Crystal; Functional; Remark; Atomic adsorption energy at the ascending step edge, relative to the free atom (negative if bound) [eV]
isolated Mg adatom at the B-type step (triangular microfacet) on Al(111); r2SCAN+rVV10; this method missed its lab check on metal adatoms; -1.753
a single W adatom at a close-packed step of Au(100); r2SCAN+rVV10; "this method missed its lab check on metal adatoms; the adatom is metastable, as it's lower once it enters or rearranges the surface"; -4.357
single Hf atom adsorbed at a close-packed step of Pt(100); PBEsol; "the same calculation in r2SCAN+rVV10 missed its lab check on metal adatoms; the adatom is metastable, as it's lower once it enters or rearranges the surface"; -10.237
a single Bi adatom at a close-packed step of Ta(110); PBEsol; the same calculation in r2SCAN+rVV10 missed its lab check on metal adatoms; -5.130
a single Mn adatom at a B step (with a triangular microfacet) of Ir(111); RPBE; the same calculation in r2SCAN+rVV10 missed its lab check on metal adatoms; -3.934